Task: estimate the r²SCAN+rVV10 result for a neutral nitrogen-site vacancy (V_N) in NbTaN2 (space group No. 164) (relative to the pure elements, supercell of 36 atoms) (remark: doubtful: it includes the strain energy of another functional's geometry).
Answer: defect formation enthalpy ΔHf 4.03 eV

Q: What does LDA (VWN) give for a 2D slab of PuBr3 (plutonium(III) bromide) (space group No. 63) (1 ML)?
A: The largest local magnetic moment (spin contribution) is 4.920 μB.